First-principles data

The (1̄ 1 1) facet of BaBi₆O₂₀V₄ [P1̄, No. 2] was studied in r2SCAN, where its surface energy σ equals 0.5 J/m2.

AsScTe [Pnma, No. 62] was studied in HSE06, where its calculated Eg^dir equals 0.58 eV.

BaHg₄Mg₆ [P6̄m2, No. 187] was studied in r2SCAN, where its ΔEf equals -0.3 eV atom⁻¹.

F₂O₃Te₂ [P1̄, No. 2] was studied in r²SCAN+rVV10, where its magnetic moment equals 0.0 Bohr magnetons per atom.